| Crystal | Space group | Case | Functional | Remark | Result |
|---|---|---|---|---|---|
| TiN(111) with a mixed O/OH termination (O:OH = 2:1) filling all sites of the next N layer | - | N atom (in N2, which has no bond to the surface; bonded to N; accepting an H bond from O; one of 2 alike) of reacted N2O (split into N2 (with no bond to the surface) and O (on Ti)), adsorbate coverage of 1.08 per nm² | r²SCAN ΔSCF on r²SCAN+rVV10 geometries | its lab check passed, but had no case like this; an idealized termination; other products may be lower | initial-state contribution to the substrate-referenced nitrogen 1s binding-energy shift 2.35 eV |
| gas-phase dissociative ionization e⁻ + TiCl2(OMe)2 → TiCl(OMe)2 + Cl⁺ + 2 e⁻ | - | - | r²SCAN-D4//ωB97X-D3(BJ) | not checked against measurements | 0 K thermochemical threshold energy 17.45 eV |
| dissociation of adsorbed CH3NC(CH3)NC into adsorbed CH2NC(CH3)NC and H on Ni(111) | - | - | harmonic transition-state theory on r²SCAN+rVV10//rev-vdW-DF2 | the same calculation in rev-vdW-DF2 missed its lab check on barriers | log10 of the forward rate constant in s⁻¹ at 200 °C 5.2; log10 of the forward rate constant in s⁻¹ at 300 °C 6.5; log10 of the forward rate constant in s⁻¹ at 400 °C 7.4; lg(k_rev/s⁻¹) at 300 °C, site-normalised, unit coverages 7.3 |
| vitreous Sc2O3 | - | one H2O molecule, deepest energy well in a single cell, centered 1.94 Å from the closest atom of the undisturbed matrix, with a closest contact of 1.34 Å between H and O | r²SCAN on r²SCAN+rVV10 geometries | not checked against measurements; a learned potential made the glass; for the intact gas, which may also react with the glass | dissolution energy (referenced to the free gas, negative if favorable) 0.09 eV |
| perovskite LaAlO3 | - | (001) film at +2% biaxial strain, space group Imma, pseudocubic axes a ≤ b | r²SCAN+rVV10 | this method missed its lab check; r2SCAN+rVV10 missed a lab check of how strain shifts anatase's soft mode | ω_soft (E ∥ a) 153 cm^-1; b-axis soft-mode frequency 153 cm^-1; frequency of the soft mode polarized along c 174 cm^-1; a-axis soft-mode contribution normalized to the a-axis ionic dielectric constant 0.47; relative contribution of the soft mode to the lattice dielectric constant along b 0.46; relative contribution of the soft mode to the lattice dielectric constant along c 0.80 |
| amorphous In-Ga-O with In:Ga = 1:1 | - | In atom (with a share of the trapped electrons; neighbours O at 2.16, 2.17 and 2.32 Å; nearest metal In at 2.93 Å; 1.85 Å from the defect) at an O vacancy (charge 0; the missing O was bonded to 2 In and 1 Ga; nearest metals In at 1.8 Å, In at 2.3 Å, Ga at 3.0 Å, Ga at 3.1 Å and Ga at 3.3 Å) | LAK on r²SCAN geometries | such values missed their lab check, which had only other elements; a learned potential made the glass | ¹¹⁵In quadrupole coupling C_Q (eQV_zz/h) -372 MHz; quadrupolar asymmetry parameter ηQ 0.76 |
| clean Cu(110) surface after uptake of 2.8 I atoms/nm² | - | 0.72 nm² slab cell | r²SCAN+rVV10 | - | number of severed backbonds in the slab cell 0.0 |
| amorphous Ta2O5 film surface with an areal OH density of 4.7/nm² | - | reaction O-H* + Ru(EtCp)2 → O-Ru(EtCp)* + EtCpH (Ru(EtCp)2 = bis(ethylcyclopentadienyl)ruthenium) at a full inhibitor layer of (dimethylamino)trimethylsilane (bound by SiMe3(NMe2) + H* → SiC3H9* + C2H7N; 3.9 per nm²), less one molecule per cell,, in-plane cell area 1.27 nm² | rev-vdW-DF2//r²SCAN+rVV10 | not checked against measurements; one patch of a glass that a learned potential made; the slab has a lower form | apparent activation energy relative to the separated reactants 1.92 eV; ETS(inhibited) − ETS(uninhibited), each at its best site 1.65 eV; ΔE_rxn (separated reactants → adsorbed products) 1.29 eV; net reaction energy with reactants and products at infinite separation 2.05 eV |
| bare Ru(0001) | - | reaction Hf(NO3)4 → HfN4O12* (with its ring open) at a full inhibitor layer of acetylacetone (enol) (bound by Hacac → C5H7O2* + ½ H2; 2.5 per nm²), less one molecule per cell,, 1.57 nm² cell | r²SCAN+rVV10 | not checked against measurements; other bonds change too | apparent activation energy relative to the separated reactants -5.01 eV; ΔE_rxn (separated reactants → adsorbed products) -6.36 eV |
| Os (osmium) | P63/mmc, #194 | substitutional Pd solute on the Os site at the (0001) deformation fault (I2) | r2SCAN | this method missed its lab check; the reference site may not be converged | Δγ per 1% of sites (dilute random solution estimate) -26.1 mJ/m² |
| gaseous SiHClI2 | - | name: chlorodiiodosilane | r²SCAN-D4//ωB97X-D3(BJ) | not checked against measurements | adiabatic ionization potential with rearrangement of the cation 9.21 eV; adiabatic electron affinity 1.49 eV; vertical detachment energy of the anion 2.66 eV |
| gaseous SiMe(OH)3 | - | name: trihydroxy(methyl)silane | binary-encounter-Bethe (BEB) theory on Hartree-Fock orbitals with an ωB97M-V threshold | not checked against measurements | total electron-impact ionization cross section at 100 eV 10.3 Å²; total electron-impact ionization cross section at 200 eV 8.64 Å²; total electron-impact ionization cross section at 500 eV 5.30 Å²; total electron-impact ionization cross section at 1000 eV 3.27 Å² |
| initially bare Mo(100), after adsorbing 2.5 F per nm² | - | 0.79 nm² cell | r²SCAN+rVV10 | a rebuilt layer, which a real surface needn't reach; r2SCAN+rVV10's magnetism here may be an artefact | mean Bader charge before modification of surface Mo bonded to 1 F of the added atoms -0.10 e; post-modification mean Bader charge of surface Mo bound to 1 added F 0.26 e; dbb(Mo–Mo), mean over intact back bonds, before modification, surface Mo bonded to 1 added F 2.703 Å; ⟨d(Mo–Mo)⟩ of the intact back bonds after modification for surface Mo bonded to 1 of the added F atoms 2.777 Å |
| Si(100)-p(2×2) (clean, buckled dimers) | - | band of the rock of CH3 bonded to N (mixed with the antisymmetric deformation of CH3 bonded to N; the highest in wavenumber of 3 such; one mode per cell) at the reacting site after the step SiMe3(NMe2) → SiMe3* + NMe2*, 1.2 nm² per periodic cell | PBEsol | the product may have lower forms | harmonic vibrational wavenumber ν̃ 1245 cm^-1 |
| the first intermediate in the aqueous cleavage of the Si-Sb bond of SiH2(OH)-SbH2 (a cluster model of antimony-doped silicon) by HF2⁻ | - | 3 further explicit waters, etchant at 1 mol/L, associative path; at this point: adduct | B3LYP-D4/C-PCM | - | Si(central)–Sb(leaving) bond length 2.620 Å; Si–F distance to the incoming group 1.768 Å; angle between the newly bound group and the leaving group at the reaction center 90 deg |
| amorphous In-Ga-Zn oxide (In:Ga:Zn = 2:1:1) | - | O atom (bonded to 1 In, 1 Ga and 2 Zn; 2.62 Å from the defect) at an O vacancy (charge +2; the missing O was bonded to 2 In and 2 Ga; nearest metals In at 2.2 Å, In at 2.5 Å, Ga at 2.5 Å, Ga at 2.6 Å and In at 3.0 Å) | r2SCAN | not checked against measurements; a learned potential made the glass; includes a lasting rearrangement of the glass; without the cell's charged background, about 0.2 eV higher per unit of positive charge; with the core hole its sign may differ | initial-state O 1s core-level binding energy shift relative to the O average in the defect-free film 0.07 eV; initial-state O 1s core-level binding energy shift relative to the same atom in the defect-free structure 0.09 eV |